First-principles data

compound; space group; system; method; remark; result
Li4NH; I41/a; -; revPBE+D3(BJ); -; hole mass (harmonic mean over directions) 2.545 m_e
orthorhombic ordered W0.25Mo0.75S2; Pmm2, #25; -2.4% biaxial strain in the (010) plane; optB88-vdW; -; hole mass (harmonic mean over directions) 0.807 m_e
SrCaHf2O6; Pmm2; -; WC; doubtful; hole mass (harmonic mean over directions) 1.742 m_e
monoclinic PbGeO2; Cm, #8; -; rev-vdW-DF2; -; hole mass (harmonic mean over directions) 2.285 m_e
cubic AlLaO3; Pm-3m, #221; +2% uniaxial strain along [110]; r2SCAN+D3(BJ)-ATM+SOC; -; "hole mass (harmonic mean over directions) 0.945 m_e; energy relative to the unstrained cell 4.800 meV/atom; uniaxial stress, positive in tension 7.031 GPa"
monoclinic InAl5P6; Cm, #8; -; DFT (LDA); -; hole mass (harmonic mean over directions) 0.317 m_e
orthorhombic ScAlBN3; Cmcm, #63; on the lattice of GaAlBN3; r2SCAN+rVV10; doubtful; hole mass (harmonic mean over directions) 0.946 m_e
tetragonal Al2BiAs; P-4m2, #115; -; DFT (r2SCAN); -; hole mass (harmonic mean over directions) 0.129 m_e